DFT (r2SCAN) gives hexagonal Mg2 Ni3 Sc3 in P63/mcm, No. 193 an interband ε2 (0.5 eV) of 73, an interband ε2 (0.75 eV) of 63, an interband ε2 (1 eV) of 51, an interband ε2 (1.25 eV) of 27, an interband ε2 (1.5 eV) of 25 and an interband ε2 (2 eV) of 16.
DFT (r2SCAN) gives hexagonal Pd2 Pt1 Zn3 Zr3 in P-62m, No. 189 an interband ε2 (3 eV) of 13 and an interband ε2 (5 eV) of 9.0.
DFT (r2SCAN) predicts that trigonal vanadium hemicarbide in P-3m1, No. 164 has an interband ε2 (0.5 eV) of 76, an interband ε2 (0.75 eV) of 54, an interband ε2 (1 eV) of 40, an interband ε2 (1.25 eV) of 33, an interband ε2 (1.5 eV) of 31 and an interband ε2 (2 eV) of 30.
DFT (r2SCAN) predicts that orthorhombic Au8 Ga1 in Immm, No. 71 has an interband ε2 (3 eV) of 8.4 and an interband ε2 (5 eV) of 5.0.
DFT (r2SCAN) predicts that tetragonal Hf1 La3 Pd12 in P4/mmm, No. 123 has an interband ε2 (3 eV) of 20 and an interband ε2 (5 eV) of 12.
DFT (r2SCAN) gives tetragonal Au4 Ca5 Ge1 in P4/mmm, No. 123 an interband ε2 (3 eV) of 5.8 and an interband ε2 (5 eV) of 4.9.
DFT (r2SCAN) predicts that orthorhombic Ag5 Ca6 in Immm, No. 71 has an interband ε2 (0.5 eV) of 89, an interband ε2 (0.75 eV) of 42, an interband ε2 (1 eV) of 18, an interband ε2 (1.25 eV) of 11, an interband ε2 (1.5 eV) of 7.4 and an interband ε2 (2 eV) of 6.1.
DFT (r2SCAN) gives Ti3NiIr2InAl2 in Amm2 an interband ε2 (0.5 eV) of 7.3, an interband ε2 (0.75 eV) of 17, an interband ε2 (1 eV) of 45, an interband ε2 (1.25 eV) of 44, an interband ε2 (1.5 eV) of 39 and an interband ε2 (2 eV) of 26.